[HSE06-D3(BJ)//r²SCAN+rVV10] otherwise bare GaP(110), reaction H* → H(g) (desorption of a radical) at a surface Ga atom, an adjacent P free of adsorbates, cell area 1.25 nm² (remark: not checked against measurements): desorption energy = 1.42 eV